Simulation summary

formula, space group, system, method, result
rutile titanium dioxide, P4₂/mnm, +3.6% shear deformation between [110] and [001], SCAN+rVV10, energy relative to the unstrained cell 5.461 meV/atom; shear stress 4.523 GPa
TiRuIrGa, F-43m, -, HSE, calculated band gap 0.56 eV
rhombohedral CaSeTe₃Zn₃, R3m, biaxially strained by +0.8% in the (0001) plane, DFT-LDA, "energy relative to the unstrained cell 1.018 meV/atom; mean in-plane stress, positive in tension 0.699 GPa"
rhombohedral CrMo₃Ru₂, R3̄m, biaxially strained by +2.4% in the (112̄0) plane, PBEsol+DMFT, largest lasting moment of a d shell in the paramagnet 0.285 μB; largest instantaneous moment of a d shell 1.989 μB; mass enhancement of the quasiparticles 1.234